Calculated properties

When the C vacancy adjacent to a Si-on-C antisite defect in 4H-SiC (4H polytype, charge 0, C1 symmetry, local vibrational mode: the highest of 2, in a phonon gap) is calculated with PBEsol at r²SCAN's lattice (remark: its lab check passed, but had no case like this), the harmonic wavenumber is 637 cm-1.
When the band of the twist of CH2 bonded to C and N (mixed with the rock of CH3 bonded to C; the lower in wavenumber of 2 such; one mode per cell) at the reacting site after the step O-H* + Hf(NEtMe)4 → O-Hf(NEtMe)3* + HNEtMe on Si(100)-(2×1) with coadsorbed OH and H (one pair per dimer, all OH along one edge of the dimer row) (cell area 1.2 nm²) is calculated with PBEsol (remark: the product may have lower forms), the harmonic wavenumber is 1238 cm-1.
When the band of the O-H stretch of hydrogen-bonded OH bonded to Si (one mode per cell) at the reacting site after the step O-H* + O-SiMe2(NMe2)* → (O)2SiMe2* + HNMe2 (earlier: SiMe2(NMe2)2 binds at O-H and loses NMe2 as HNMe2) on amorphous SiO2 slab bearing 4.1 OH per square nanometer of surface (cell area 1.5 nm²) is calculated with rev-vdW-DF2 (remark: such values missed their lab check in r2SCAN+rVV10; one small patch, and a learned potential made the glass; the product may have lower forms), the harmonic wavenumber is 3395 cm-1.
We ran HSE06 at r²SCAN's lattice on C on O's site next to Y on Hf's site in monoclinic HfO2 in P21/c (charge +3, at a 3-fold site of O, C1 symmetry, local vibrational mode: the highest of 2, mainly a stretch of O-C) (remark: its lab check passed, but had no case like this) and found that its harmonic wavenumber is 1449 cm-1.
We ran PBEsol on the band of the symmetric N-H stretch of weakly hydrogen-bonded NH2 bonded to Si (3 modes per cell) at the reacting site before the step N-H* + Si(nPr)Cl3 → N-Si(nPr)Cl2* + HCl on β-Si3N4(0001) (NH2: 6.0 nm⁻², NH: 6.0 nm⁻²) (cell area 1.5 nm²) (remark: such values missed their lab check in r2SCAN+rVV10) and found that its harmonic wavenumber (intensity-weighted mean) is 3366 cm-1.